DFT results

- initially bare wurtzite ZnO(10-10) slab with 6.0 adsorbed HCl per nm², surface unit cell of 1.34 nm²: r2SCAN+rVV10 (remark: from a provisional projection) mean ICOHP of the intact O–Zn back bonds before modification, for surface O bonded to 1 H of the added atoms -2.56 eV, bond-averaged ICOHP for intact back bonds from surface O with 1 added H to neighboring Zn, after modification -1.64 eV